First-principles data

According to r²SCAN, an In atom (bonded to 6 O; to 5 O without the defect; 3.92 Å from the defect) at interstitial H (charge -1; as H on metal; nearest metals Zn at 1.6 Å, Zn at 1.7 Å, Zn at 2.5 Å, Zn at 2.9 Å and Zn at 3.1 Å) in a-InGaZnO4 at a low density of 5.53 g/cm³ (remark: such values missed their lab check, which had only other elements; a learned potential made the glass; usually not the lowest form at this charge; includes a lasting rearrangement of the glass; the sign means little, as η is near 1) has a ¹¹⁵In quadrupolar coupling constant C_Q of -107 MHz and an electric field gradient asymmetry parameter of 0.92.